At the DFT-r2SCAN level, triclinic Mn3Fe9Co (P1) shows a net magnetization of 2.2 μB/atom.